Calculated properties

ScGaAl2N4 (space group P-42m), -4.5% uniaxial strain along [001], other dimensions held by DFT-PBEsol -> energy relative to the unstrained structure 18.72 meV atom⁻¹, uniaxial stress (+ tensile, − compressive) -11.15 GPa
Ga2InP3 (space group I-4m2, tetragonal), under biaxial strain of -1.5% in the (001) plane by GFN1-xTB (tight binding) -> energy relative to the unstrained structure 3.384 meV atom⁻¹, ⟨σ∥⟩ (tension positive) -1.568 GPa
AlAs (space group P42/mnm), -3.6% uniaxial strain along [110], other dimensions held by DFT-PBEsol -> energy relative to the unstrained structure 9.347 meV atom⁻¹, uniaxial stress (+ tensile, − compressive) -3.445 GPa
AuNa4IBrCl (space group P2/m, monoclinic), +1.6% strain applied along the [001] axis by MACE-MPA-0 (machine-learned potential) -> energy relative to the unstrained structure 0.512 meV atom⁻¹, uniaxial stress (+ tensile, − compressive) 0.366 GPa
NaGeCl3 (space group R3c), +2.25% biaxial strain in the (0001) plane, other dimensions held by DFT-PBEsol -> energy relative to the unstrained structure 1.790 meV atom⁻¹, ⟨σ∥⟩ (tension positive) 0.439 GPa
B1 aluminum nitride, under biaxial strain of +2.4% in the (001) plane by PET-OMat-S (machine-learned potential) -> energy relative to the unstrained structure 11.71 meV atom⁻¹, ⟨σ∥⟩ (tension positive) 9.025 GPa
orthorhombic perovskite yttrium indium oxide, under biaxial strain of -1.5% in the (001) plane by r²SCAN+D3(BJ)-ATM -> energy relative to the unstrained structure 5.223 meV atom⁻¹, ⟨σ∥⟩ (tension positive) -4.412 GPa
thortveitite-type indium disilicate, [001] axis strained by +2%, remaining dimensions unchanged by SOGGA -> energy relative to the unstrained structure 3.057 meV atom⁻¹, uniaxial stress (+ tensile, − compressive) 4.508 GPa
InScY2N4 (space group Cmmm, orthorhombic), under biaxial strain of +1.2% in the (001) plane by PET-OMat-S (machine-learned potential) -> energy relative to the unstrained structure 4.099 meV atom⁻¹, ⟨σ∥⟩ (tension positive) 3.979 GPa
zinc silicate-III (space group Pnma, orthorhombic), [001]–[010] shear strain: +3% by r²SCAN+D4 -> energy relative to the unstrained structure 1.438 meV atom⁻¹, shear stress τ 1.260 GPa
NbTaAsP (space group Pc, monoclinic), under biaxial strain of +1% in the (010) plane by SevenNet-l3i5 (machine-learned potential) -> energy relative to the unstrained structure 3.918 meV atom⁻¹, ⟨σ∥⟩ (tension positive) 3.619 GPa
Mg4SeTe3 (space group I-42m, tetragonal), +1.6% (001) biaxial strain, out-of-plane dimension fixed by DFT-PBEsol -> energy relative to the unstrained structure 3.955 meV atom⁻¹, ⟨σ∥⟩ (tension positive) 1.249 GPa
GaAlN2 (space group Pmmn), -3% biaxial strain in the (100) plane, other dimensions held by DFT-PBEsol -> energy relative to the unstrained structure 35.08 meV atom⁻¹, ⟨σ∥⟩ (tension positive) -22.47 GPa
GaBr2I (space group P63/mmc, hexagonal), under biaxial strain of -0.5% in the (11-20) plane by DFT-r2SCAN -> energy relative to the unstrained structure 0.085 meV atom⁻¹, ⟨σ∥⟩ (tension positive) -0.065 GPa
pyrite-type palladium diselenide, under biaxial strain of +2.25% in the (001) plane by DFT-r2SCAN -> energy relative to the unstrained structure 4.402 meV atom⁻¹, ⟨σ∥⟩ (tension positive) 1.609 GPa
Mg2C (space group Fm-3m), +2.25% biaxial strain in the (110) plane, other dimensions held by DFT (LDA) -> energy relative to the unstrained structure 9.920 meV atom⁻¹, ⟨σ∥⟩ (tension positive) 5.222 GPa